First-principles data

alpha-quartz silicon(IV) oxide, substitutional carbon on the silicon site paired with the hydrogen interstitial, net spin moment: 1 μB for charge 0, 0 μB for charge -1, metastable defect configuration for charge 0
functional: DD-r2SCAN
remark: one charge is never the lowest (negative U)
total mass-weighted distortion ΔQ (0/-1): 2.48 amu^½ Å
ΔR_max between charge states 0 and -1: 0.58 angstrom

elemental silicon [Fd3̄m, no. 227], Be_Si at the 90° Shockley partial, Burgers vector 1/6⟨112⟩, line along ⟨110⟩, glide plane (111), core structure: glide set, with the double-period reconstruction, one defect per 15.4 Å of line
functional: r²SCAN
remark: this method missed its lab check
binding energy to the dislocation (positive = attractive) for a mid-gap Fermi level, charge state -1 at the core and -2 in the bulk: 0.48 eV
defect–dislocation binding energy for q = 0, positive for attraction: 0.72 eV
defect–dislocation binding energy for q = -1, positive for attraction: 0.58 eV
defect–dislocation binding energy for q = -2, positive for attraction: 0.29 eV

rhombohedral lanthanum aluminum oxide, substitutional nitrogen on the oxygen site, net spin moment: 0 μB for charge +3, 1 μB for charge +2, metastable defect configuration for charge +3
functional: r²SCAN
remark: one charge is never the lowest (negative U); one charge would lose its carrier to a band; one vibration describes it poorly; from an extrapolated curve; such barriers missed their lab check, and real ones can be far lower
classical barrier for electron capture at charge state +3 (configuration-coordinate diagram): 0.00 eV
classical hole capture barrier at charge +2 from the configuration coordinate diagram: 0.65 eV

Al1 As8 Ga7 [F4̄3m, no. 216], substitutional potassium on the gallium site, ordered alloy, 24g, 4 As first neighbours averaging 2.46 Å, elemental-reservoir limit with zero chemical potential offsets
functional: HSE06
remark: not checked against measurements
energy of defect formation with the Fermi level at the gap centre: 3.65 eV
most stable charge state with the Fermi level at midgap: -1 e
defect formation energy at the valence band maximum (q = 0): 3.86 eV
defect formation energy at the valence band maximum (q = -1): 4.40 eV
defect formation energy at the valence band maximum (q = -2): 5.19 eV

BF₃ on rutile TiO₂(110) with a chlorinated surface of 2.6 terminal and 2.6 bridging Cl per nm², 0.87 intact molecules per nm²
functional: r2SCAN+rVV10
sum of the net atomic Bader charges over the adsorbate: 0.01 e
ΔE_vac on adsorption: 0.21 eV

Ta3N5 [Cmcm], Bi on Ta's site, on the 4c site with 6 N neighbours at a mean 2.08 Å
functional: r²SCAN
closest bismuth–nitrogen distance, charge state +4: 2.14 angstrom
displacement of Bi from the lattice site in charge state +4: 0.82 angstrom
closest bismuth–nitrogen distance, charge state 0: 2.10 angstrom
displacement of Bi from the lattice site in charge state 0: 0.08 angstrom

pristine ruthenium (0001) substrate, N atom (bonded to 2 C and Zr) of intact adsorbed Zr(NEtMe)4, adsorbed at an areal density of 0.63/nm²
functional: PBEsol ΔSCF on r2SCAN+rVV10 geometries
remark: not checked against measurements; the hole is probably overscreened in this small cell; a charge-transfer final state, so the main line may lie higher
core-level N 1s binding-energy shift (relative to N bonded to 2 C and Zr in gaseous Zr(NEtMe)4, after adding the adsorbate-free surface's work function): 0.24 eV

gas-phase reaction [Ca(OMe)2]2 → 2 Ca(OMe)2
functional: a collision-limit estimate on r2SCAN-D4//PBE0-D3(BJ)
remark: not checked against measurements
log₁₀ of the upper-bound high-pressure-limit rate coefficient in s⁻¹ at 200 °C: -6.7
log₁₀ of the upper-bound high-pressure-limit rate coefficient in s⁻¹ at 300 °C: -2.2
log₁₀ of the upper-bound high-pressure-limit rate coefficient in s⁻¹ at 400 °C: 0.9

Bi1 Sb1 Te3 [P2/m, no. 10], titanium interstitial, alloy with an ordered atomic arrangement
functional: r2SCAN+rVV10 with HSE06 band edges
remark: a lower state may be missing; a further charge may be stable; this method missed its lab check
maximum stable charge state: 3 e
lowest stable charge state q: 0.00 e

niobium subnitride [P3̄1m, no. 162], substitutional zirconium on the niobium site, chemical potentials bounded by the elemental phases or spontaneous vacancy formation, competing compounds not considered
functional: PBEsol on r2SCAN geometries
remark: not checked against measurements
defect formation energy of dissolved Zr, Nb-rich chemical potentials, bulk Zr reference: -0.53 eV
defect formation energy of dissolved Zr, N-rich chemical potentials, bulk Zr reference: -2.13 eV

AlEt3 adsorbed on bare wurtzite ZnO(10-10), coverage 0.75 per nm², intact
functional: rev-vdW-DF2//r2SCAN+rVV10
remark: not checked against measurements; counts from the monomer, though the vapour can be largely dimers
adsorbate binding energy Eb (more negative = stronger binding): -2.46 eV

non-crystalline In-Ga oxide of metal composition In:Ga = 1:2, O atom (bonded to 2 In and 1 Ga at 1.82 to 2.17 Å), defect-free quenched configuration #6
functional: HSE06 on r2SCAN geometries
remark: such values missed their lab check; a learned potential made the glass; the sign means little, as η is near 1
¹⁷O quadrupolar coupling constant C_Q: 5.12 MHz

the aqueous oxidation of the Ge-Ge bond of Ge(OH)2-Ge on an edge of a ten-atom cage cut from germanium and capped with H, as on a (100) face (a cluster model of germanium) by H2O2, 3 further explicit waters, etchant at 1 mol/L, one-step oxidation
functional: r2SCAN-D4/SMD//B3LYP-D4
remark: this method missed its lab check; ωB97M-V's barriers for Ge and SiGe are far above those from measured etch rates
activation free energy at 25 °C (largest rise from the reactants or any earlier minimum): 85.8 kJ mol⁻¹
log10 of the per-bond transition state theory rate in s⁻¹ at 25 °C in 1 M etchant: -2.2

4H-carborundum, substitutional aluminum on the silicon site paired with substitutional scandium on the silicon site, 4H polytype, charge -1, spin 1/2, on the hexagonal site of Si and the quasi-cubic site of Si, about Cs symmetry, nucleus: C with 4 Si at 1.87 to 1.91 Å, 2.81 Å from the atom with the most spin, mean of 2 alike
functional: r2SCAN on HSE06 geometries
local spin population from Voronoi analysis: 0.057 electrons

zinc-blende gallium monoarsenide, substitutional platinum on the gallium site, most stable configuration of each charge state
functional: HSE06
remark: the spin is unsure
ΔEf (q = 0) at a hydrostatic volume change ΔV/V0 = -1.5%: -2 meV
ΔEf (q = 0) at a hydrostatic volume change ΔV/V0 = +1.5%: 2 meV
strain-induced change in formation energy of the defect in charge state 0, most favourable orientation, (001) biaxial strain of -2%: -10 meV
strain-induced change in formation energy of the defect in charge state 0, most favourable orientation, (001) biaxial strain of +2%: -3 meV
change in defect formation energy at -1% strain under uniaxial stress along [110] for charge state 0, most favorable orientation: -2 meV
change in defect formation energy at +1% strain under uniaxial stress along [110] for charge state 0, most favorable orientation: 0 meV

Zn2SnO4 [P4122], Mn on Zn's site, on the 4a site with 6 O neighbours at a mean 2.13 Å
functional: DD-RSH-CAM
remark: this charge state isn't settled
closest manganese–oxygen distance, charge state +3: 1.88 angstrom
displacement of Mn from the lattice site in charge state +3: 0.10 angstrom
closest manganese–oxygen distance, charge state +2: 1.89 angstrom
displacement of Mn from the lattice site in charge state +2: 0.10 angstrom
closest manganese–oxygen distance, charge state +1: 1.92 angstrom
displacement of Mn from the lattice site in charge state +1: 0.08 angstrom